Simulation summary

## α-cristobalite SiO2(101) with 2.4 OSiMe3 and 2.4 OH per nm², C atom (in C5H10O2; bonded to 3 H and C; one of 3 alike) of reacted tBuCOOH (turned into C6H13O2 (with CH3 from the slab, on Si)), coverage 0.61 per nm²
r2SCAN ΔSCF on r2SCAN+rVV10 geometries results
remark: not checked against measurements; one of several forms of this termination; other products may be lower
core-level C 1s binding-energy shift (relative to C bonded to 3 H and C in gaseous tBuCOOH): -0.83 eV
initial-state part of the C 1s shift (relative to C bonded to 3 H and C in gaseous tBuCOOH): -0.12 eV
final-state (screening) part of the C 1s shift (relative to C bonded to 3 H and C in gaseous tBuCOOH): -0.71 eV